Calculated properties

Al6Ti12C5N (space group P-31m, trigonal) / r²SCAN+rVV10 (remark: doubtful: it includes the strain energy of another functional's geometry) / ΔH_mix relative to Ti2AlN (P63/mmc) and Ti2AlC (P63/mmc): -5.730 meV per atom